According to r²SCAN ΔSCF, a Mg dopant on a Hf site neighboring Li at an interstitial site in m-HfO2 (charge -1, atom: Li with 5 O at 1.90 to 2.07 Å, 1 Mg at 2.30 Å and 1 Hf at 2.71 Å, part of the defect) (remark: such values missed their lab check, which had only other elements) has a Li 1s core-level shift with respect to Li_Hf in the -3 charge state of 0.52 eV, an initial-state contribution to the Li 1s core-level shift relative to substitutional Li on the Hf site in charge state -3 of 1.12 eV and a Li 1s XPS shift due to final-state effects (referenced to lithium substituting for hafnium in the -3 charge state) of -0.60 eV.